- non-crystalline InGaZnO4, Zn atom (with a share of the trapped electrons; neighbours O at 1.92 and 1.95 Å; nearest metal Ga at 2.40 Å; 4.44 Å from the defect) at an O vacancy holding one H (charge -1; as H on metal; the missing O was bonded to 2 Ga and 2 Zn; nearest metals Zn at 2.0 Å, Ga at 2.0 Å, Zn at 2.0 Å, Ga at 2.4 Å and Zn at 3.3 Å): r2SCAN meta-GGA (remark: such values missed their lab check; a learned potential made the glass; metals trap two of the electrons, and in HSE06 such forms are almost never as stable as charge +1) quadrupole coupling C_Q of ⁶⁷Zn 48.1 MHz, field-gradient asymmetry η 0.25
- gaseous W(CO)(N2)⁺, sextet, cation of: carbonyl(dinitrogen)tungsten: r2SCAN-D4//ωB97X-D3(BJ) electronic energy of the quartet relative to the sextet 0.28 eV
- gas-phase ligand exchange CoCp(CO)2 + AlH3 → CoH(CO)2 + AlH2Cp: collision-limit rate theory on ωB97M-V//ωB97X-D3(BJ) (remark: not checked against measurements; no saddle was found, and the real rate may be far lower; one step's saddle wasn't found in DFT; needs a change of spin, so may be far slower) log10 of an upper bound on the reaction probability per collision (100 °C, triplet path, high-pressure limit) -12.4, log10 of an upper bound on the reaction probability per collision (200 °C, triplet path, high-pressure limit) -9.0, log10 of an upper bound on the reaction probability per collision (300 °C, triplet path, high-pressure limit) -6.9, log10 of an upper bound on the reaction probability per collision (400 °C, triplet path, high-pressure limit) -5.3
- amorphous In-Ga-Zn-O (In:Ga:Zn = 5:1:3), 8 Ga atoms, non-defective cell, melt-quench realization 2: r2SCAN with semicore states (remark: such values missed their lab check; a learned potential made the glass) mean size of the quadrupole coupling C_Q of ⁷¹Ga (over all) 16.1 MHz
- rearranged form of amorphous SiO2 with F, one impact of a neutral 25 eV Cl atom, incident at 90° to the surface plane, undeflected path 0.56 Å from F and 0.92 Å from Si, respectively 1.4 and 2.3 Å beneath the highest host atom, depth positive below that atom, target temperature 0 K: r2SCAN molecular dynamics (remark: one trajectory, not a mean; a learned potential made the glass) gain in potential energy (at 39.7 fs) 9.42 eV, gain in potential energy (at 60.7 fs) 11.66 eV, gain in potential energy (at 102.2 fs) 15.87 eV, gain in potential energy (at 140.7 fs) 13.83 eV, gain in potential energy (at 176.7 fs) 12.01 eV, gain in potential energy (at 218.7 fs) 10.82 eV
- one Sn atom on free-standing monolayer GaS with one S vacancy in the upper face: HSE06+rVV10 on r2SCAN+rVV10 geometries (remark: not checked against measurements; from below, a trap on the path costs more to leave; assumes that the spin changes freely) barrier to pass through the sheet from where it lands (from above) 2.63 eV, barrier to pass through the sheet from where it lands (from below) 1.18 eV
- amorphous HfO2 with 6.7 F per nm², reaction Hf(CH3)* + 3 F* → Hf vacancy + HfF3(CH3)(g) at a top Hf atom (originally bonded to 5 F and 1 O), 1.19 nm² cell: HSE06-D3(BJ)//r2SCAN+rVV10 (remark: not checked against measurements; one patch of a glass that a learned potential made; the surface is metastable, as it has a lower form) desorption energy of the etch product 3.93 eV
- Ga-Zn-O in the amorphous phase (Ga:Zn at. ratio 2:1), Ga atom (neighbours O at 1.83, 1.84, 1.86 and 1.92 Å; nearest metal Zn at 2.95 Å; 2.43 Å from the defect) at interstitial H (charge +1; as a hydroxyl; nearest metals Ga at 2.4 Å, Zn at 2.5 Å, Ga at 2.7 Å, Ga at 2.8 Å and Zn at 2.8 Å): r2SCAN meta-GGA (remark: such values missed their lab check; a learned potential made the glass; the sign means little, as η is near 1) quadrupole coupling C_Q of ⁷¹Ga -19.6 MHz, field-gradient asymmetry η 0.99
- amorphous In-Ga-Zn-O (In:Ga:Zn = 2:1:1), In atom (bonded to 6 O; 3.84 Å from the defect) at an O vacancy holding one H (charge -1; as H on metal; the missing O was bonded to 1 In, 1 Ga and 1 Zn; nearest metals Zn at 1.9 Å, In at 2.2 Å, Ga at 2.4 Å, Ga at 3.0 Å and Ga at 3.4 Å): HSE06 on r2SCAN geometries (remark: such values missed their lab check, which had only other elements; a learned potential made the glass; metals trap two of the electrons, and in HSE06 such forms are almost never as stable as charge +1; includes a lasting rearrangement of the glass) quadrupole coupling C_Q of ¹¹⁵In -267 MHz
- HfIr3B4 in P6_3/m, no. 176, DFT-r2SCAN optimised crystal structure: LAK + Boltzmann transport with a constant mean free path (remark: the same calculation in r2SCAN missed its lab check; so anisotropic that a polycrystal's value can lie far from the mean) apparent carrier density from the size of the mean Hall coefficient at 295 K 1.40 ×10²² cm⁻³, Hall mobility at 295 K per nm of mean free path 2.18 cm²/(V s)
- the reaction dmap* → CH3N(CH3)CH2C(CH3)O* + H* on Al/Ni-terminated NiAl(110), dmap: 1-dimethylamino-2-propoxide: rev-vdW-DF2 (remark: this method missed its lab check) activation barrier from the adsorbed reactant 1.20 eV
- In-Ga-O in the amorphous phase (In:Ga at. ratio 1:2), O atom (bonded to 1 In and 2 Ga; 2.87 Å from the defect) at an O vacancy holding two H (charge +2; as one H on metal and a hydroxyl; the missing O was bonded to 4 Ga; nearest metals Ga at 1.8 Å, Ga at 2.0 Å, Ga at 2.2 Å, Ga at 2.2 Å and Ga at 3.3 Å): r2SCAN meta-GGA (remark: not checked against measurements; a learned potential made the glass; without the cell's charged background, about 0.2 eV higher per unit of positive charge; with the core hole its sign may differ) initial-state O 1s binding-energy shift (relative to its element's mean in the defect-free film) 0.91 eV, initial-state O 1s binding-energy shift (relative to the same atom without the defect) 0.30 eV